Pd2Ga (Pnma) (r2SCAN structure, axes b < a < c) was studied in LAK, where its product of bulk resistivity and electron mean free path for current along a, with constant mean free path equals 19.7 ×10⁻¹⁶ Ω m², its ρ₀λ product along b (constant mean free path approximation) equals 11.0 ×10⁻¹⁶ Ω m², its ρλ along the c axis at constant λ equals 10.5 ×10⁻¹⁶ Ω m² and its ρ×λ figure of merit (constant mean free path, from the isotropic average of the conductivity tensor) equals 12.6 ×10⁻¹⁶ Ω m².
tetragonal Cd11Ba (I4_1/amd) (r2SCAN-optimized geometry) was studied in DFT-r2SCAN, where its product of bulk resistivity and electron mean free path for current along a, with constant mean free path equals 28.1 ×10⁻¹⁶ Ω m², its ρλ along the c axis at constant λ equals 34.6 ×10⁻¹⁶ Ω m² and its ρ×λ figure of merit (constant mean free path, from the isotropic average of the conductivity tensor) equals 30.0 ×10⁻¹⁶ Ω m².
Within LAK, CaNi2Zn3 (P6/mmm) (r2SCAN structure) is found to have a product of bulk resistivity and electron mean free path for current along a, with constant mean free path of 19.0 ×10⁻¹⁶ Ω m², a ρλ along the c axis at constant λ of 8.37 ×10⁻¹⁶ Ω m² and a ρ×λ figure of merit (constant mean free path, from the isotropic average of the conductivity tensor) of 13.4 ×10⁻¹⁶ Ω m².
Within r2SCAN with spin–orbit coupling, LaPt5 (P6/mmm) (r2SCAN structure) is found to have a product of bulk resistivity and electron mean free path for current along a, with constant mean free path of 18.1 ×10⁻¹⁶ Ω m², a ρλ along the c axis at constant λ of 8.22 ×10⁻¹⁶ Ω m² and a ρ×λ figure of merit (constant mean free path, from the isotropic average of the conductivity tensor) of 12.9 ×10⁻¹⁶ Ω m².
gamma titanium monoaluminide was studied in DFT-HSE06 (remark: not checked against measurements), where its product of bulk resistivity and electron mean free path for current along a, with constant mean free path equals 8.85 ×10⁻¹⁶ Ω m², its ρλ along the c axis at constant λ equals 11.7 ×10⁻¹⁶ Ω m² and its directionally averaged resistivity–mean free path product, constant-λ approximation equals 9.64 ×10⁻¹⁶ Ω m².
Within LAK, orthorhombic AlY2Ge3 (Pnma) (at the r2SCAN equilibrium geometry, lattice constants ordered b < a < c) is found to have a product of bulk resistivity and electron mean free path for current along a, with constant mean free path of 15.6 ×10⁻¹⁶ Ω m², a ρ₀λ product along b (constant mean free path approximation) of 42.8 ×10⁻¹⁶ Ω m², a ρλ along the c axis at constant λ of 54.9 ×10⁻¹⁶ Ω m² and a ρ×λ figure of merit (constant mean free path, from the isotropic average of the conductivity tensor) of 28.4 ×10⁻¹⁶ Ω m².
Mg2Rh (I4/mmm) was studied in TASK (remark: not checked against measurements), where its product of bulk resistivity and electron mean free path for current along a, with constant mean free path equals 14.5 ×10⁻¹⁶ Ω m², its ρλ along the c axis at constant λ equals 10.7 ×10⁻¹⁶ Ω m² and its directionally averaged resistivity–mean free path product, constant-λ approximation equals 12.9 ×10⁻¹⁶ Ω m².
Within DFT-r2SCAN, tetragonal Ru2LuSi2 (I4/mmm) (r2SCAN-optimized geometry) is found to have a product of bulk resistivity and electron mean free path for current along a, with constant mean free path of 15.5 ×10⁻¹⁶ Ω m², a ρλ along the c axis at constant λ of 10.0 ×10⁻¹⁶ Ω m² and a ρ×λ figure of merit (constant mean free path, from the isotropic average of the conductivity tensor) of 13.1 ×10⁻¹⁶ Ω m².
Heusler Zn2AuAg (r2SCAN-optimized geometry) was studied in r2SCAN with spin–orbit coupling, where its ρ₀ × λ, isotropic constant electron mean free path equals 8.70 ×10⁻¹⁶ Ω m².
trigonal Ti6O (P-31c) (r2SCAN-optimized geometry) was studied in LAK, where its product of bulk resistivity and electron mean free path for current along a, with constant mean free path equals 24.6 ×10⁻¹⁶ Ω m², its ρλ along the c axis at constant λ equals 22.5 ×10⁻¹⁶ Ω m² and its ρ×λ figure of merit (constant mean free path, from the isotropic average of the conductivity tensor) equals 23.8 ×10⁻¹⁶ Ω m².
Within DFT-HSE06, tetragonal Be12Pd (I4/mmm) (r2SCAN-optimized geometry) is found to have a product of bulk resistivity and electron mean free path for current along a, with constant mean free path of 26.1 ×10⁻¹⁶ Ω m², a ρλ along the c axis at constant λ of 16.6 ×10⁻¹⁶ Ω m² and a ρ×λ figure of merit (constant mean free path, from the isotropic average of the conductivity tensor) of 21.9 ×10⁻¹⁶ Ω m².
Heusler AlScNi2 was studied in TASK (remark: not checked against measurements), where its ρ₀ × λ, isotropic constant electron mean free path equals 9.00 ×10⁻¹⁶ Ω m².
V5Si3 (I4/mcm) (r2SCAN structure) was studied in DFT-HSE06, where its product of bulk resistivity and electron mean free path for current along a, with constant mean free path equals 35.5 ×10⁻¹⁶ Ω m², its ρλ along the c axis at constant λ equals 29.3 ×10⁻¹⁶ Ω m² and its ρ×λ figure of merit (constant mean free path, from the isotropic average of the conductivity tensor) equals 33.1 ×10⁻¹⁶ Ω m².
Within DFT-PBEsol, hexagonal SnPdSc (P-62c) (r2SCAN-optimized geometry) is found to have a product of bulk resistivity and electron mean free path for current along a, with constant mean free path of 74.1 ×10⁻¹⁶ Ω m², a ρλ along the c axis at constant λ of 20.7 ×10⁻¹⁶ Ω m² and a ρ×λ figure of merit (constant mean free path, from the isotropic average of the conductivity tensor) of 39.9 ×10⁻¹⁶ Ω m².
Within TASK, hexagonal OsHfSi (P-62m) (remark: not checked against measurements; the lattice has imaginary phonons at 295 K in one or more functionals) is found to have a product of bulk resistivity and electron mean free path for current along a, with constant mean free path of 35.8 ×10⁻¹⁶ Ω m², a ρλ along the c axis at constant λ of 6.98 ×10⁻¹⁶ Ω m² and a directionally averaged resistivity–mean free path product, constant-λ approximation of 15.1 ×10⁻¹⁶ Ω m².
epsilon-HfH2 (I4/mmm) (r2SCAN structure) was studied in DFT-HSE06, where its product of bulk resistivity and electron mean free path for current along a, with constant mean free path equals 19.0 ×10⁻¹⁶ Ω m², its ρλ along the c axis at constant λ equals 18.0 ×10⁻¹⁶ Ω m² and its ρ×λ figure of merit (constant mean free path, from the isotropic average of the conductivity tensor) equals 18.7 ×10⁻¹⁶ Ω m².
B2 RuSc was studied in TASK (remark: not checked against measurements), where its ρ₀ × λ, isotropic constant electron mean free path equals 6.56 ×10⁻¹⁶ Ω m².
Within LAK, orthorhombic Ni3La2 (Cmce) (relaxed using the r2SCAN functional, a the shortest axis and b the longest) is found to have a product of bulk resistivity and electron mean free path for current along a, with constant mean free path of 15.8 ×10⁻¹⁶ Ω m², a ρ₀λ product along b (constant mean free path approximation) of 18.3 ×10⁻¹⁶ Ω m², a ρλ along the c axis at constant λ of 15.8 ×10⁻¹⁶ Ω m² and a ρ×λ figure of merit (constant mean free path, from the isotropic average of the conductivity tensor) of 16.5 ×10⁻¹⁶ Ω m².
klockmannite cupric selenide (r2SCAN-optimized geometry) was studied in r2SCAN with spin–orbit coupling, where its product of bulk resistivity and electron mean free path for current along a, with constant mean free path equals 17.6 ×10⁻¹⁶ Ω m², its ρλ along the c axis at constant λ equals 121 ×10⁻¹⁶ Ω m² and its ρ×λ figure of merit (constant mean free path, from the isotropic average of the conductivity tensor) equals 24.7 ×10⁻¹⁶ Ω m².
Within DFT-r2SCAN, hexagonal Y5Si3H (P6_3/mcm) (r2SCAN-optimized geometry) (remark: a lower, magnetic state may exist) is found to have a product of bulk resistivity and electron mean free path for current along a, with constant mean free path of 42.9 ×10⁻¹⁶ Ω m², a ρλ along the c axis at constant λ of 21.2 ×10⁻¹⁶ Ω m² and a ρ×λ figure of merit (constant mean free path, from the isotropic average of the conductivity tensor) of 32.0 ×10⁻¹⁶ Ω m².
CuAuSn (I4/mmm) was studied in DFT-PBEsol (remark: not checked against measurements), where its product of bulk resistivity and electron mean free path for current along a, with constant mean free path equals 9.24 ×10⁻¹⁶ Ω m², its ρλ along the c axis at constant λ equals 15.9 ×10⁻¹⁶ Ω m² and its directionally averaged resistivity–mean free path product, constant-λ approximation equals 10.7 ×10⁻¹⁶ Ω m².
B2 AuZn (Pm-3m) (r2SCAN structure) was studied in DFT-r2SCAN (remark: the lattice has imaginary phonons at 295 K in one or more functionals), where its ρ₀ × λ, isotropic constant electron mean free path equals 8.27 ×10⁻¹⁶ Ω m².
HP-SnPtLa (r2SCAN-optimized geometry) was studied in DFT-r2SCAN, where its product of bulk resistivity and electron mean free path for current along a, with constant mean free path equals 75.2 ×10⁻¹⁶ Ω m², its ρλ along the c axis at constant λ equals 26.3 ×10⁻¹⁶ Ω m² and its ρ×λ figure of merit (constant mean free path, from the isotropic average of the conductivity tensor) equals 46.4 ×10⁻¹⁶ Ω m².
Pt5Se4 (P21/c) (r2SCAN structure, axes b < a < c) was studied in DFT-r2SCAN, where its ρ×λ figure of merit (constant mean free path, from the isotropic average of the conductivity tensor) equals 24.0 ×10⁻¹⁶ Ω m².